Task: estimate the r²SCAN result for NbAl3 (space group #139) (D0₂₂ structure, uniaxial strain (not stress) normal to (001), lateral lattice constrained).
Answer: separation of the niobium–aluminum neighbours most extended by the load at 0% applied tensile strain 2.875 Å, separation of the niobium–aluminum neighbours most extended by the load at 1.2% applied tensile strain 2.894 Å, separation of the niobium–aluminum neighbours most extended by the load at 3% applied tensile strain 2.923 Å, separation of the niobium–aluminum neighbours most extended by the load at 6% applied tensile strain 2.972 Å, separation of the niobium–aluminum neighbours most extended by the load at 9% applied tensile strain 3.021 Å and separation of the niobium–aluminum neighbours most extended by the load at 12% applied tensile strain 3.071 Å